Simulation summary

Crystal; Symmetry; Theory; Result
In₂FeTeSe₃; P1; r²SCAN+rVV10; "mean atoms-in-molecules (AIM) charge on Fe 0.90 e; mean atoms-in-molecules (AIM) charge on In 1.03 e; mean atoms-in-molecules (AIM) charge on Te -0.54 e; mean atoms-in-molecules (AIM) charge on Se -0.80 e"
GaMnIr₂; P4/mmm; r2SCAN meta-GGA; "mean atoms-in-molecules (AIM) charge on Ir -0.92 e; mean atoms-in-molecules (AIM) charge on Mn 0.98 e; mean atoms-in-molecules (AIM) charge on Ga 0.86 e"
ordered Sr₀.₂₅Ca₀.₇₅Zn₂; R3m; r2SCAN meta-GGA; "mean atoms-in-molecules (AIM) charge on Sr 1.21 e; mean atoms-in-molecules (AIM) charge on Ca 1.30 e; mean atoms-in-molecules (AIM) charge on Zn -0.64 e"
RhTaZr₂; P4/mmm; r2SCAN meta-GGA; "mean atoms-in-molecules (AIM) charge on Zr 1.21 e; mean atoms-in-molecules (AIM) charge on Ta -0.85 e; mean atoms-in-molecules (AIM) charge on Rh -1.56 e"